An As_i center in 2H-MoS2 in P63/mmc was studied in r2SCAN+rVV10, where its distance from the As atom to its nearest neighbour, S (charge +2) equals 2.46 Å, its distance from the As atom to its nearest neighbour, S (charge +1) equals 2.46 Å and its distance from the As atom to its nearest neighbour, S (charge -1) equals 2.06 Å.